gas-phase dissociation Mg(iPr)2 → Mg(iPr) + iPr by B2GP-PLYP-D3(BJ)//ωB97X-D3(BJ) (remark: not checked against measurements) -> bond dissociation energy at 0 K 1.99 eV
gaseous Cu(nacnac)(OH2), name: aqua(N,N'-dimethyl-2,4-pentanediiminato)copper by B2GP-PLYP-D3(BJ)//ωB97X-D3(BJ) (remark: not checked against measurements; spin-contaminated; a structure keeps a stray imaginary mode) -> adiabatic ionisation potential (AIP) 6.23 eV
reconstructed, initially clean β-Si3N4(0001) surface with 9.3 adsorbed H atoms per nm², removal of one surface atom as NH3(g), 1.50 nm² surface cell by HSE06//r2SCAN+rVV10 (remark: not checked against measurements; a rebuilt layer, which a real surface needn't reach; an upper bound) -> lowest removal energy found among the sites, with any ligands supplied by the surface 5.18 eV
initially adsorbate-free monoclinic WO3(001) after uptake of 0.9 HCl per nm², reaction HCl(g) → HCl(surface, split or whole), 1.08 nm² surface cell by rev-vdW-DF2//r2SCAN+rVV10 (remark: not checked against measurements) -> mean reaction energy between zero coverage and this coverage -0.54 eV
HCOOH* → HCO* + OH* on CH2CHCH2/Rh(211) (CH2CHCH2 precoverage = 2.8 nm⁻²), surface cell area 1.07 nm² by harmonic transition-state theory on RPBE//rev-vdW-DF2 (remark: the layer rearranges into a higher form than its reference, and a lower one may exist; any barrier to entering the layer is left out) -> log10 γ (reaction probability per gas-phase collision with the surface, no blocking by the layer, 300 °C) -14.6
monoclinic HfO2(001) hydroxylated to 7.6 bridged OH groups/nm², N atom (in C12H29N3Ta; bonded to C and Ta) of the adsorbed product of the step O-H* + Ta(NtBu)(NEt2)3 → O-Ta(NtBu)(NEt2)2* + HNEt2, surface concentration Γ = 0.95 nm⁻² by PBEsol ΔSCF on r2SCAN+rVV10 geometries (remark: its lab check passed, but had no case like this; the product may have lower forms) -> N 1s binding energy (referenced to the vacuum level of the adsorbate-free surface, calibrated to one measured line) 401.61 eV
baddeleyite (zirconium(IV) oxide), (Ca_Zr–F_O) defect complex, charge 0, spin 1/2, on the O site with 3 Zr at a mean 2.09 Å, about C1 symmetry, nucleus: Ca with 1 F at 2.23 Å and 6 O at 2.26 to 2.40 Å, part of the defect, 2.36 Å from the atom with the most spin by r2SCAN on HSE06 geometries (remark: this charge is never the stable one; the isotropic part lacks core polarization) -> isotropic ⁴³Ca hyperfine coupling a -10.3 MHz, anisotropic ⁴³Ca hyperfine constant b (A∥ = a + 2b) -2.57 MHz
gaseous Fe(C6H6)(C4H6), name: (benzene)(butadiene)iron by ωB97M-V//ωB97X-D3(BJ) (remark: not checked against measurements; the double hybrid and the other functionals disagree; spin-contaminated; the ion is at best metastable) -> anion vertical electron detachment energy (VEDE) 1.35 eV
bare amorphous Al2O3, O atom (bonded to C) of intact adsorbed CO, coverage 0.90 per nm² by r2SCAN ΔSCF on r2SCAN+rVV10 geometries (remark: not checked against measurements; one small patch, and a learned potential made the glass) -> O 1s BE shift, initial-state part (reference: O bonded to C in gas-phase CO) 1.51 eV
PbTiO3 with the perovskite structure, (111) film at 0% biaxial strain, monoclinic Cm, pseudocubic axes named in order a ≤ b ≤ c, single-domain state at 0 K with strain fixed by LDA (remark: the same calculation in r2SCAN+rVV10 missed its lab check; the cell is polar, so this may be a frozen ferroelectric's response) -> ⟨ε_s⟩ 320, total (electronic + ionic) out-of-plane dielectric constant 224, total (electronic + ionic) dielectric constant along a 456, ε_b(0) 456, c-axis static κ 48.0
amorphous In-Zn oxide (In:Zn = 1:3), O atom (bonded to 1 In and 3 Zn; 3.69 Å from the defect) at an O vacancy (charge 0; the missing O was bonded to 2 In and 2 Zn; nearest metals Zn at 1.8 Å, In at 2.2 Å, In at 2.2 Å, Zn at 2.4 Å and Zn at 3.1 Å) by LAK on r2SCAN geometries (remark: such values missed their lab check; a learned potential made the glass; it may ionize in a larger cell) -> electric quadrupole coupling constant C_Q of the O-17 nucleus -2.45 MHz
the gas-phase ligand exchange RhF6 + BCl3 → RhClF5 + BCl2F by transition-state theory with Eckart tunneling on PW6B95-D3(BJ)//ωB97X-D3(BJ) (remark: not checked against measurements; in ωB97M-V at 300 °C it's limited by collisions, so only an upper bound; overstated, as the saddle lies below the reactants; the pair may be trapped as a complex) -> common logarithm of the high-pressure limiting rate coefficient in cm³ molecule⁻¹ s⁻¹ at 100 °C -9.6, common logarithm of the high-pressure limiting rate coefficient in cm³ molecule⁻¹ s⁻¹ at 200 °C -9.5, common logarithm of the high-pressure limiting rate coefficient in cm³ molecule⁻¹ s⁻¹ at 300 °C -9.5, common logarithm of the high-pressure limiting rate coefficient in cm³ molecule⁻¹ s⁻¹ at 400 °C -9.5
rutile SnO2 (P42/mnm), Ga on Sn's site next to Ga on Sn's site, charge -1, spin 1/2, about Cs symmetry, nucleus: Sn with 6 O at 2.05 to 2.09 Å, 3.76 Å from the atom with the most spin by DD-PBE0 on HSE06 geometries (remark: the isotropic part lacks core polarization) -> a_iso(¹¹⁹Sn) 10.2 MHz, ¹¹⁹Sn dipolar hyperfine coupling T (A∥ = a_iso + 2T) -0.43 MHz
Si(110)/SiO2/HfO2 stack, Si atom (bonded to 3 O at 1.71 Å and 1 Hf at 3.13 Å; 1.3 Å from the defect's centre; 1.6 Å into the amorphous SiO2 from the Si/SiO2 interface at the channel's upper face) at an O vacancy (charge 0; 2.2 Å into the amorphous SiO2 from the SiO2/HfO2 interface nearest the channel's upper face) in a stack by r2SCAN ΔSCF on HSE06 geometries (remark: atoms' shifts narrowly missed their lab check; one small model of the interface; the frozen core made Si's shifts 12% too large in test molecules) -> Si 2p chemical shift relative to the same atom in the absence of the defect -1.25 eV
gallium monophosphide (GaP), Hf_Ga defect, charge 0, spin 1/2, about D2 symmetry, nucleus: Ga with 4 P at 2.35 to 2.36 Å, 7.74 Å from the atom with the most spin, mean of 4 alike by r2SCAN on HSE06 geometries -> spin-up minus spin-down electron count in the atom's Voronoi cell 0.003 electrons
cubic cobalt disilicide (CoSi2) (Fm-3m, #225), random substitution of cobalt by chlorine, concentration 17% on the cobalt sublattice, 5.8 per 100 sites overall by r2SCAN on PBEsol geometries (remark: many defects may have changed form on relaxing; not fully relaxed) -> approx. Co share of PDOS(E_F) 67 %, approx. Si share of PDOS(E_F) 30 %, approx. Cl share of PDOS(E_F) 3 %
bare cubic TaN(100), distorted, reaction BH3 → BH2* + H* (dissociative adsorption), 1.54 nm² cell by transition-state theory on r2SCAN+rVV10 (remark: this method missed its lab check on barriers; its electronic state is in doubt; the ideal slab's distortion is peculiar to this cell) -> log10 k_ads→TS (k in s⁻¹) at 100 °C 3.8, log10 k_ads→TS (k in s⁻¹) at 200 °C 5.9, log10 k_ads→TS (k in s⁻¹) at 300 °C 7.2, log10 k_ads→TS (k in s⁻¹) at 400 °C 8.2
Ta diffusion along the (20-21)[1-210] symmetric tilt grain boundary in hcp Ru by r2SCAN (remark: this method missed its lab check) -> energy of substitutional Ta above the most favourable Ta configuration there 0.00 eV, E(Ta_Ru + V_Ru pair) − E(most stable Ta state there) 1.39 eV
the reactant complex of the gas-phase ligand exchange MoF5 + SiH2Cl2 → MoHF4 + SiHCl2F, doublet by PBE0-D3(BJ)//ωB97X-D3(BJ) (remark: not checked against measurements) -> enthalpy minus the summed enthalpies of the isolated reactants, all at 298 K -27.8 kJ/mol
(Ga, W) co-doped rutile TiO2 with 2 Ga and 1 W on Ti sites in 16 formula units, lowest-energy ordering among those sampled, stress-free, SG Fmm2, parent rutile axes with a ≤ b, single domain at 0 K under clamped (fixed-strain) conditions by r2SCAN+rVV10 with PBEsol's Born charges and ε∞ (remark: this method missed its lab check; functionals disagree over twofold along one direction; the cell is polar, so this may be a frozen ferroelectric's response; undoped rutile TiO2 comes out much too soft) -> ⟨ε_s⟩ 234, total (electronic + ionic) dielectric constant along a 226, ε_b(0) 226, c-axis static κ 249
single Hf adatom at a close-packed step of Ta(110) by transition-state theory on RPBE with PBEsol's prefactor (remark: the same calculation in r2SCAN+rVV10 missed its lab check on barriers) -> intralayer hop rate per path on the terrace, 25 °C 1.6e+06 s⁻¹, intralayer hop rate per path on the terrace, 100 °C 2.4e+07 s⁻¹, intralayer hop rate per path on the terrace, 250 °C 5.6e+08 s⁻¹, intralayer hop rate per path on the terrace, 400 °C 3.2e+09 s⁻¹
reaction NH3* + Cl* → NH2* + HCl* on Mo(321) precovered with 7.2 Cl per nm², surface cell area 1.11 nm² by optB88-vdW//rev-vdW-DF2 (remark: the same calculation in rev-vdW-DF2 missed its lab check on clean surfaces' barriers; the barrier may be too high, as the path starts above the reactants' lowest state; the layer rearranges into a higher form than its reference, and a lower one may exist; it binds differently on the clean surface) -> ΔE_TS relative to the clean surface (gas-phase reference for both) 0.54 eV
4H-carborundum (P63mc, #186), (Ti_Si–O_i) defect complex, 4H polytype, charge +1, spin 1/2, on the quasi-cubic site of Si, about Cs symmetry, nucleus: Si with 4 C at 1.87 to 1.91 Å, 4.75 Å from the atom with the most spin by HSE06 (remark: the isotropic part lacks core polarization) -> ²⁹Si HFC A_xx (principal value of smallest magnitude) -13.0 MHz, middle principal silicon-29 HFC value by magnitude -13.3 MHz, largest-magnitude principal value of the ²⁹Si hyperfine tensor -22.9 MHz
cubic OsAl (Pm-3m, #221), freestanding (110) thin film (t = 4.03 nm), 19-layer slab by RPBE on rescaled r2SCAN geometries (remark: this method missed its lab check on elements' work functions) -> Φ 4.73 eV